First-principles data

| Compound | System | Functional | Remark | Indium-115 quadrupolar coupling C_Q [MHz] | η (EFG) |
|---|---|---|---|---|---|
| amorphous indium gallium oxide with an atomic In:Ga ratio of 2:1 | In atom (with a share of the trapped electrons; neighbours O at 2.10, 2.18 and 2.40 Å; H at 2.11 Å; nearest metal In at 2.82 Å; 1.4 Å from the defect) at an O vacancy with one H 2.6 Å away (charge -1; as H on metal; the missing O was bonded to 2 In and 1 Ga; the metals nearest to the vacant site are In at 1.4 Å, In at 1.9 Å, Ga at 2.2 Å, In at 3.4 Å and In at 3.4 Å) | LAK on r2SCAN geometries | such values missed their lab check, which had only other elements; a learned potential made the glass; metals trap two of the electrons, and in HSE06 such forms are almost never as stable as charge +1 | -363 | 0.50 |